Calculated properties

Within rev-vdW-DF2, Ta(CH3O)2(NH2) on N-terminated ε-TaN(10-11) is found to have an internal Ta-N bond length of the adsorbate of 2.17 Å.